Calculated properties

With PET-OMAD-S (machine-learned potential), we obtain for Pb2CN2Br2 (C2/m, monoclinic) a formation enthalpy of -0.43 eV per atom. With PET-OMat-S (machine-learned potential), we obtain for VIr2 (I41/amd, tetragonal) a formation enthalpy of -0.49 eV per atom. With GGA-PBEsol, we obtain for Ti2WAl (Fm-3m, cubic) a formation enthalpy of -0.25 eV per atom. With OFR2, we obtain for Ca2LaZn2Ga2 (R-3m, rhombohedral) (remark: doubtful: it includes the strain energy of another functional's geometry) a formation enthalpy of -0.45 eV per atom. Calculations on Fe3CoPt2Ni6 (Pm) with r2SCAN+rVV10 (remark: doubtful: it includes the strain energy of another functional's geometry) yield a formation enthalpy of -0.14 eV per atom. With r²SCAN, we obtain for Ag2PbBr4 (C2/m, monoclinic) (remark: doubtful: it includes the strain energy of another functional's geometry) a formation enthalpy of -0.78 eV per atom. Calculations on HfZr4Zn (P4/mmm, tetragonal) with r²SCAN yield a formation enthalpy of -0.07 eV per atom. Calculations on Al4PN3 (Pm-3m, cubic) with PET-OMAD-S (machine-learned potential) yield a formation enthalpy of -0.58 eV per atom. Calculations on NiZn13 (C2/m, monoclinic) with HSE (remark: doubtful: it includes the strain energy of another functional's geometry) yield a formation enthalpy of -0.06 eV per atom. With r²SCAN, we obtain for Ta6Fe7 μ phase a formation enthalpy of -0.08 eV per atom. Calculations on ordered CoGa0.8Al0.2 (P4/mmm, tetragonal) with HSE (remark: doubtful: it includes the strain energy of another functional's geometry) yield a formation enthalpy of -0.14 eV per atom. Calculations on ordered CuAlSeTe0.5S0.5 (P1, triclinic) with DFT-LDA (remark: doubtful: it includes the strain energy of another functional's geometry) yield a formation enthalpy of -0.59 eV per atom. Calculations on Co2NiAgAl4 (Cmmm, orthorhombic) with r²SCAN yield a formation enthalpy of -0.40 eV per atom. With DFT-LDA, we obtain for ZrIr4Sn6 (I-42m, tetragonal) (remark: doubtful: it includes the strain energy of another functional's geometry) a formation enthalpy of -0.21 eV per atom. With PET-OMat-S (machine-learned potential), we obtain for IrPt3 (P4/nmm, tetragonal) a formation enthalpy of 0.00 eV per atom. Calculations on ordered Cs0.5Rb0.5NaCdO2 (C2, monoclinic) with GGA-PBEsol yield a formation enthalpy of -1.20 eV per atom. Calculations on TiNb2Ru3 (P-3m1, trigonal) with SevenNet-l3i5 (machine-learned potential) yield a formation enthalpy of -0.36 eV per atom. Calculations on ordered Cu2GeSe2.5S0.5 (P1, triclinic) with HSE yield a formation enthalpy of -0.36 eV per atom. With GGA-PBEsol, we obtain for Y3AgPd8Bi4 (I4/mmm, tetragonal) a formation enthalpy of -0.52 eV per atom. Calculations on Cr2CoC (Pnma) with DFT-LDA (remark: doubtful: it includes the strain energy of another functional's geometry) yield a formation enthalpy of -0.14 eV per atom. With HSE, we obtain for Nb3Si2 (P4/mbm, tetragonal) (remark: doubtful: it includes the strain energy of another functional's geometry) a formation enthalpy of -0.78 eV per atom. With DFT-LDA, we obtain for Sr5N2S2 (C2/m, monoclinic) (remark: doubtful: it includes the strain energy of another functional's geometry) a formation enthalpy of -1.42 eV per atom. Calculations on YHOS (P21/m) with r²SCAN yield a formation enthalpy of -2.30 eV per atom. Calculations on ordered Hf0.75Zr0.25C (P4/mmm, tetragonal) with r²SCAN yield a formation enthalpy of -1.12 eV per atom. With HSE, we obtain for Cu5Pd3Sn3 (Cm, monoclinic) a formation enthalpy of -0.32 eV per atom. Calculations on Ti3Mo2Zn (P4/mmm, tetragonal) with PET-OMat-S (machine-learned potential) yield a formation enthalpy of -0.14 eV per atom. With HSE, we obtain for Rb2PbO3 (Pnma, orthorhombic) a formation enthalpy of -1.15 eV per atom. Calculations on Mg3Pb4Se7 (C2/m, monoclinic) with PET-OMAD-S (machine-learned potential) yield a formation enthalpy of -0.79 eV per atom. Calculations on YGaSe2 (R-3m, rhombohedral) with r²SCAN yield a formation enthalpy of -1.42 eV per atom. Calculations on La2Cr2CSi2 (I4/mmm) with r²SCAN yield a formation enthalpy of -0.39 eV per atom. Calculations on Be6Hg2Mg3ZnTe12 (Cm, monoclinic) with MACE-MPA-0 (machine-learned potential) yield a formation enthalpy of -0.40 eV per atom. With GGA-PBEsol, we obtain for MgZnGa (C2/m) a formation enthalpy of -0.12 eV per atom.